{"compound": "Cs2SbBr5", "space_group": "I4mm", "system": "wavelength: 200, thickness: 2000, diameter: 80, bias: 5, gap: HSE06, bands: semilocal", "method": "AMSET (on r2SCAN's bands)", "electron mobility in the photodiode [cm2/V·s]": 3.1, "mobility μp of holes in the photodiode material [cm2/V·s]": 1.3}
{"compound": "HfTeO5", "space_group": "C2/c", "system": "wavelength: 248, thickness: 2000, diameter: 80, bias: 5, gap: HSE06, bands: semilocal, shift: -0.54", "method": "AMSET (on r2SCAN's bands)", "remark": "with an input set by hand", "electron mobility in the photodiode [cm2/V·s]": 50.3, "mobility μp of holes in the photodiode material [cm2/V·s]": 8.2}
{"compound": "Ba2Pd(AsO4)2", "space_group": "C2/m", "system": "wavelength: 193, thickness: 2000, diameter: 50, bias: 3, gap: HSE06, bands: semilocal", "method": "AMSET (on r2SCAN's bands)", "electron mobility in the photodiode [cm2/V·s]": 1.7, "mobility μp of holes in the photodiode material [cm2/V·s]": 0.6}
{"compound": "CdSbS2Cl", "space_group": "Pnma", "method": "AMSET (on HSE06's bands)", "electron mobility in the photodiode [cm2/V·s]": 27.9, "mobility μp of holes in the photodiode material [cm2/V·s]": 2.7}
{"compound": "Hg2TeO5", "space_group": "Pna21", "method": "AMSET (on r2SCAN's bands)", "electron mobility in the photodiode [cm2/V·s]": 26.5, "mobility μp of holes in the photodiode material [cm2/V·s]": 0.5}
{"compound": "RbCeCuSe3", "space_group": "Cmcm", "method": "AMSET (on r2SCAN's bands)", "electron mobility in the photodiode [cm2/V·s]": 0.1, "mobility μp of holes in the photodiode material [cm2/V·s]": 5.0}
{"compound": "MgGaON", "space_group": "Pca21", "method": "AMSET (on r2SCAN's bands)", "electron mobility in the photodiode [cm2/V·s]": 443.8, "mobility μp of holes in the photodiode material [cm2/V·s]": 25.0}
{"compound": "Li3CuO3", "space_group": "P42/mnm", "method": "AMSET (on r2SCAN+U's bands)", "electron mobility in the photodiode [cm2/V·s]": 8.2, "mobility μp of holes in the photodiode material [cm2/V·s]": 1.3}